compound  system  theory  shortest N-Rh distance (adsorbate N, surface Rh) [Å]
atomic nitrogen adsorbed on rhodium (111) with CH2CHCH2 preadsorbed at 3.0 per nm²  periodic surface cell of 1.01 square nanometres  rev-vdW-DF2  1.90